Simulation summary

When a (110) slab of rock-salt LiCl (3.6 Å thick) is calculated with GGA-PBE, the ⟨d_NN⟩ is 2.294 Å, the slab thickness between the outermost nuclei is 1.949 Å and the closest atom–atom distance is 2.294 Å.
When the (100) surface of In5As3Sb2 (Imm2) (6.8 Å film) is calculated with GGA-PBE, the ⟨d_NN⟩ is 2.711 Å, the slab thickness between the outermost nuclei is 5.270 Å and the closest atom–atom distance is 2.657 Å.
When a (001) slab of FeGa3 (P4_2/mnm) (9.7 Å thick) is calculated with GGA-PBEsol, the ⟨d_NN⟩ is 2.390 Å, the slab thickness between the outermost nuclei is 9.604 Å and the closest atom–atom distance is 2.309 Å.
We ran LDA on a (010) slab of Si2GeN4 (P2_1/m) (7.4 Å thick) and found that its ⟨d_NN⟩ is 1.696 Å, its slab thickness between the outermost nuclei is 6.463 Å and its closest atom–atom distance is 1.599 Å.
We ran GGA-PBEsol on an ultrathin sheet of Hf4S4Te3Se and found that its ⟨d_NN⟩ is 2.615 Å, its separation of the outermost nuclei along the surface normal is 3.253 Å, its lattice parameter a is 7.403 Å, its mean Te–neighbor distance (3 nearest neighbors) is 2.879 Å and its mean Se–neighbor distance (3 nearest neighbors) is 2.655 Å.
When a (110) slab of galena (PbS) (10.4 Å thick) is calculated with GGA-PBEsol, the ⟨d_NN⟩ is 2.831 Å, the slab thickness between the outermost nuclei is 8.123 Å and the closest atom–atom distance is 2.801 Å.
When a (100) slab of Mg2Zn3Te5 (Imm2) (6.6 Å thick) is calculated with GGA-PBEsol, the ⟨d_NN⟩ is 2.628 Å, the slab thickness between the outermost nuclei is 4.831 Å and the closest atom–atom distance is 2.569 Å.
When the (010) surface of Sb2STe2 (C2/m) (8.3 Å film) is calculated with GGA-PBE, the ⟨d_NN⟩ is 2.631 Å, the slab thickness between the outermost nuclei is 9.379 Å and the closest atom–atom distance is 2.442 Å.
We ran LDA on a (11-20) slab of ZnSiPAs (R3m) (3.8 Å thick) and found that its ⟨d_NN⟩ is 2.210 Å, its slab thickness between the outermost nuclei is 2.605 Å and its closest atom–atom distance is 2.149 Å.
We ran PBE+D3(BJ) on an ultrathin sheet of BiSb3Te6 (Cm) (2-layer-thick film) and found that its ⟨d_NN⟩ is 3.027 Å, its separation of the outermost nuclei along the surface normal is 17.53 Å and its avg. interlayer spacing is 10.08 Å.
When the (11-20) surface of In3GaP4 (R3m) (6.1 Å film) is calculated with GGA-PBEsol, the ⟨d_NN⟩ is 2.457 Å, the slab thickness between the outermost nuclei is 4.662 Å and the closest atom–atom distance is 2.317 Å.
When the (11-20) surface of LuYPCl (R3m) (5.9 Å film) is calculated with GGA-PBEsol, the ⟨d_NN⟩ is 2.658 Å, the slab thickness between the outermost nuclei is 4.192 Å and the closest atom–atom distance is 2.580 Å.
We ran GGA-PBEsol on a (0001) slab of TiTa2 (P-3m1) (5.7 Å thick) and found that its ⟨d_NN⟩ is 2.679 Å, its slab thickness between the outermost nuclei is 3.938 Å and its closest atom–atom distance is 2.660 Å.
We ran GGA-PBEsol on a (110) slab of HfTaC2 (P4/mmm) (4.5 Å thick) and found that its ⟨d_NN⟩ is 2.194 Å, its slab thickness between the outermost nuclei is 2.308 Å and its closest atom–atom distance is 2.140 Å.
We ran GGA-PBE on a (010) slab of WMoSi4 (P2_1/m) (9.1 Å thick) and found that its ⟨d_NN⟩ is 2.540 Å, its slab thickness between the outermost nuclei is 6.916 Å and its closest atom–atom distance is 2.513 Å.
We ran GGA-PBE on the (001) surface of GeSi3O8 (Immm) (9.2 Å film) and found that its ⟨d_NN⟩ is 1.766 Å, its slab thickness between the outermost nuclei is 8.464 Å and its closest atom–atom distance is 1.697 Å.
When the (11-20) surface of Cd3Hg2S3Se2 (R3m) (6.4 Å film) is calculated with r²SCAN, the ⟨d_NN⟩ is 2.522 Å, the slab thickness between the outermost nuclei is 4.780 Å and the closest atom–atom distance is 2.469 Å.
We ran r²SCAN on a (101) slab of defect stannite ZnGa2S4 (9.3 Å thick) and found that its ⟨d_NN⟩ is 2.221 Å and its slab thickness between the outermost nuclei is 8.475 Å.
We ran r2SCAN+D3(BJ) on an ultrathin sheet of P-AuBr (1 layer thick) (remark: doubtful) and found that its ⟨d_NN⟩ is 2.483 Å.
When the (110) surface of beta-tin Si (I41/amd) (11.8 Å film) is calculated with GGA-PBEsol, the ⟨d_NN⟩ is 2.442 Å, the slab thickness between the outermost nuclei is 10.04 Å and the closest atom–atom distance is 2.417 Å.
We ran GGA-PBEsol on a (11-20) slab of Al5P3As2 (R3m) (5.9 Å thick) and found that its ⟨d_NN⟩ is 2.373 Å, its slab thickness between the outermost nuclei is 4.520 Å and its closest atom–atom distance is 2.323 Å.
When a (001) film of MgMnGe (about 13 Å thick, with Cd for the outermost Mg) is calculated with GGA-PBEsol, the ⟨d_NN⟩ is 2.562 Å, the separation of the outermost nuclei along the surface normal is 10.64 Å and the distance from a substituent to the closest unsubstituted atom of the slab is 2.754 Å.
When a (100) slab of ZrTiO4 (Pmn2_1) (3.9 Å thick) is calculated with GGA-PBEsol, the ⟨d_NN⟩ is 1.834 Å, the slab thickness between the outermost nuclei is 2.453 Å and the closest atom–atom distance is 1.806 Å.
We ran LDA on a sheet of Mo2Se3S and found that its ⟨d_NN⟩ is 2.435 Å, its separation of the outermost nuclei along the surface normal is 3.360 Å, its lattice parameter a is 3.209 Å, its lattice constant b is 5.553 Å, its mean S–neighbor distance (3 nearest neighbors) is 2.376 Å and its mean Se–neighbor distance (3 nearest neighbors) is 2.498 Å.